| Crystal | Symmetry | Case | Theory | Remark | Lattice thermal conductivity at 300 K with a boundary scattering length of 20 nm [W/(m·K)] | Lattice thermal conductivity at 300 K with a boundary scattering length of 100 nm [W/(m·K)] | Lattice thermal conductivity at 300 K with a boundary scattering length of 1000 nm [W/(m·K)] |
|---|---|---|---|---|---|---|---|
| 4H-SiC | P63mc | Ta on C's site, 4H polytype, quasi-cubic (k) C site, charge +3, Ta relaxed off the site, like an interstitial beside a vacancy, no free-carrier scattering, 1e20 defects/cm³, averaged over directions | r²SCAN + T-matrix and Boltzmann transport | this method missed its lab check on dopants that give free carriers; the defect's scattering is probably a little low | 19.0 | 31.6 | 44.3 |